r²SCAN gives H_i in magnesium boron nitride (Mg3BN3) (#123) (remark: in a cell of 28 atoms) a relaxation volume of one H interstitial of -3.3 Å3.
r²SCAN predicts that H_i in iron cobalt germanide FeCo2Ge4 (#12) (remark: in a cell of 14 atoms) has a relaxation volume of one H interstitial of 6.0 Å3.